Calculated properties

Q: What does r2SCAN give for the Ca-Pd-Pt compound Ca8Pd3Pt2 (space group #65)?
A: The average partial charge on calcium by Bader partitioning is 1.28 e, the average partial charge on palladium by Bader partitioning is -1.81 e and the average partial charge on platinum by Bader partitioning is -2.42 e.

Task: estimate the r2SCAN + spin-orbit coupling result for C10H4Cl4N2O2 (space group #15).
Answer: spin splitting of the valence band 0.00 meV, valence-band spin-splitting strength α_v 0.00 eV Å, spin splitting of the conduction band 0.00 meV and k-linear conduction-band spin-splitting coefficient 0.00 eV Å

Task: estimate the r2SCAN result for the Ti-Pt compound TiPt3 (space group #194).
Answer: interband part of Im ε(ω) at a photon energy of 3 eV 34 and interband part of Im ε(ω) at a photon energy of 5 eV 7.9

Q: What does r2SCAN give for La2ZnIn3 (space group Pmm2)?
A: The interband part of Im ε(ω) at a photon energy of 0.5 eV is 39, the interband part of Im ε(ω) at a photon energy of 0.75 eV is 26, the interband part of Im ε(ω) at a photon energy of 1 eV is 20, the interband part of Im ε(ω) at a photon energy of 1.25 eV is 25, the interband part of Im ε(ω) at a photon energy of 1.5 eV is 30 and the interband part of Im ε(ω) at a photon energy of 2 eV is 17.

Task: estimate the r2SCAN+U result for the lithium plutonium oxide LiPuO4 (space group #14).
Answer: E_f -2.3 eV/atom

Q: What does r2SCAN give for the rhodium zirconium sulfide RhZr3S6 (space group #148)?
A: The elastic modulus c15 is -6.8 GPa.

Q: What does r2SCAN+rVV10 give for the 121Sb Mössbauer spectrum of SrCaZnSbP (space group #36)?
A: The Sb isomer shift relative to InSb is 1.23 mm/s, the quadrupolar coupling constant at the Sb nucleus is 4.03 mm/s, the main component V_zz of the EFG tensor at Sb is -9.19 ×10²¹ V/m² and the quadrupole asymmetry parameter for antimony is 0.14.

Q: What does r2SCAN give for the lithium copper oxide Li3CuO2 (space group #72)?
A: The effective electron mass in the a direction is 0.82 m_0, the electron effective mass along [001] is 1.1 m_0 and the electron effective mass along b is 1.2 m_0.

Task: estimate the r2SCAN result for Gd3Si2O8Br (space group #46).
Answer: volume 14 Å^3/atom

Q: What does r2SCAN give for Co3CuGa4 (space group P4/mmm)?
A: The volume is 12 Å^3/atom.

Task: estimate the r2SCAN result for Y2RhIr3 (space group R-3m).
Answer: elastic modulus c11 331 GPa, elastic modulus c12 155 GPa, elastic modulus c13 129 GPa, elastic modulus c33 330 GPa, elastic modulus c44 78.4 GPa and elastic modulus c14 16.7 GPa

Q: What does r2SCAN+rVV10 give for the 121Sb Mössbauer spectrum of Y5Sb4Te (space group #87)?
A: The Sb isomer shift relative to InSb is 1.59 mm/s, the quadrupolar coupling constant at the Sb nucleus is 0.74 mm/s, the main component V_zz of the EFG tensor at Sb is -1.68 ×10²¹ V/m² and the quadrupole asymmetry parameter for antimony is 0.14.

Task: estimate the r2SCAN result for Sc3Se3S (space group I4132).
Answer: interband part of Im ε(ω) at a photon energy of 0.5 eV 13, interband part of Im ε(ω) at a photon energy of 0.75 eV 5.6, interband part of Im ε(ω) at a photon energy of 1 eV 2.3, interband part of Im ε(ω) at a photon energy of 1.25 eV 1.1, interband part of Im ε(ω) at a photon energy of 1.5 eV 0.83 and interband part of Im ε(ω) at a photon energy of 2 eV 0.81

Task: estimate the r2SCAN result for CsAsBrF3 (space group P-1).
Answer: m_e* (7° from [1−10]) 2.3 m_0, m_e* (26° from [110]) 7.7 m_0 and electron effective mass at 15° from the normal to the ab plane 15 m_0

Q: What does r2SCAN give for the Zr-Ga compound ZrGa3 (space group #221)?
A: The absorption cross section per unit volume of a small sphere in water from 400 to 700 nm is 14 μm²/μm³ and the absorption cross section per unit volume of a small sphere in water from 700 to 1350 nm is 3.5 μm²/μm³.

Q: What does r2SCAN give for Rb3K2IO6 (space group #12)?
A: The number of electrons in occupied 4p states per Rb atom is 5.9, the Rb 4p-band center vs. VBM (occupied states) is -10.34 eV, the number of electrons in occupied 3p states per K atom is 6.0, the K 3p-band center vs. VBM (occupied states) is -12.11 eV, the number of electrons in occupied 5p states per I atom is 1.5 and the I 5p-band center vs. VBM (occupied states) is -5.30 eV.

Q: What does r2SCAN+U give for the strontium cerium iron oxide Sr3CeFe2O9 (space group #164)?
A: The elastic modulus c11 is 239 GPa, the elastic modulus c12 is 91.2 GPa, the elastic modulus c13 is 94.2 GPa, the elastic modulus c33 is 193 GPa, the elastic modulus c44 is 77.3 GPa and the elastic modulus c14 is 0.6 GPa.

Q: What does r2SCAN give for the Sc-Ta-Rh compound Sc3TaRh4 (space group #123)?
A: The spectral width of the hyperbolic regime is 0.00 eV and the average imaginary part of the interband relative permittivity (800–2500 nm) is 40.

Task: estimate the r2SCAN+rVV10 result for the thallium neptunium plutonium telluride Tl4Np3PuTe8 (space group #166).
Answer: minimum Np–Te interatomic distance 3.16 angstrom, minimum Pu–Te interatomic distance 3.16 angstrom and minimum Tl–Te interatomic distance 3.45 angstrom

Task: estimate the r2SCAN result for SrGaNbO5 (space group C2/c).
Answer: unsigned quadrupole coupling constant (QCC) of Ga 9.87 MHz, max. NQR freq. (Ga) 5.07 MHz, main component V_zz of the EFG tensor at Nb 4.99 ×10²¹ V/m², quadrupole asymmetry parameter for niobium 0.57, unsigned quadrupole coupling constant (QCC) of Nb 38.6 MHz and max. NQR freq. (Nb) 6.27 MHz

Q: What does r2SCAN give for TiNbFe2 (space group P4/mmm)?
A: The number of electrons in occupied 3d states per Ti atom is 2.9, the Ti 3d-band center vs. E_F (occupied states) is -1.98 eV, the number of electrons in occupied 4d states per Nb atom is 4.4, the Nb 4d-band center vs. E_F (occupied states) is -2.68 eV, the number of electrons in occupied 3d states per Fe atom is 6.8 and the Fe 3d-band center vs. E_F (occupied states) is -2.14 eV.

Task: estimate the HSE06 result for ordered RbCd0.5Zn0.5P (space group #187).
Answer: theoretical energy band gap 0.9 eV

Q: What does r2SCAN give for the iron silicide Fe5Si (space group #65)?
A: The 450 nm reflectance is 49 %, the 550 nm reflectance is 54 %, the 633 nm reflectance is 58 % and the 650 nm reflectance is 58 %.

Task: estimate the r2SCAN+rVV10 result for BaIn2As2 (space group P63/mmc).
Answer: number of electrons in occupied 5p states per Ba atom 6.0, Ba 5p-band center vs. E_F (occupied states) -14.11 eV, number of electrons in occupied 5s states per In atom 1.1, In 5s-band center vs. E_F (occupied states) -6.15 eV, number of electrons in occupied 5p states per In atom 1.8 and number of electrons in occupied 4s states per As atom 1.6

Q: What does r2SCAN give for the sodium lead rhodium fluoride Na2PbRhF8 (space group #10)?
A: The volume is 15 Å^3/atom.

Task: estimate the r2SCAN result for the calcium palladium silicide CaPd4Si3 (space group #123).
Answer: spectral width of the hyperbolic regime 0.00 eV and average imaginary part of the interband relative permittivity (800–2500 nm) 42

Task: estimate the r2SCAN+U result for KTi4Cl11 (space group P1).
Answer: depth of the other spin channel's band edge below the valence band maximum 0.00 eV and absolute difference between majority- and minority-spin CBM energies 0.26 eV

Task: estimate the r2SCAN+U result for LiCrP2O7 (lithium chromium diphosphate) (space group #4).
Answer: avg. Bader vol. (Li) 3.5 Å^3, avg. Bader vol. (Cr) 7.7 Å^3, avg. Bader vol. (P) 2.8 Å^3 and avg. Bader vol. (O) 15.5 Å^3

Q: What does r2SCAN give for Ba6Si2O (space group #14)?
A: The number of electrons in occupied 5p states per Ba atom is 5.9, the Ba 5p-band center vs. VBM (occupied states) is -14.38 eV, the number of electrons in occupied 3p states per Si atom is 4.2, the Si 3p-band center vs. VBM (occupied states) is -1.31 eV, the number of electrons in occupied 2p states per O atom is 5.3 and the O 2p-band center vs. VBM (occupied states) is -4.00 eV.

Q: What does r2SCAN shifted to the HSE06 gap give for the silver rhodium fluoride Ag2RhF5 (space group #63)?
A: The theoretical E_onset − E_g is 0.26 eV, the E_onset (direct absorption, α = 10/μm) is 3.07 eV, the α_direct at λ = 589 nm is 0.00 per μm and the limiting efficiency of a 0.5-micrometre-thick solar cell based on the direct absorption spectrum is 7.1 %.

Q: What does r2SCAN give for Ti2MnIr2CuAl2 (space group #115)?
A: The Ti 3d contribution to N(E_F) in states per eV per Ti atom is 0.32, the Mn 3d contribution to N(E_F) in states per eV per Mn atom is 0.41, the Ir 5d contribution to N(E_F) in states per eV per Ir atom is 0.22, the Cu 3d contribution to N(E_F) in states per eV per Cu atom is 0.15 and the Al 3p contribution to N(E_F) in states per eV per Al atom is 0.18.

Q: What does r2SCAN+U give for the potassium uranium titanium oxide KUTiO5 (space group #15)?
A: The avg. Bader vol. (K) is 19.5 Å^3, the avg. Bader vol. (U) is 15.6 Å^3, the avg. Bader vol. (Ti) is 8.6 Å^3 and the avg. Bader vol. (O) is 17.6 Å^3.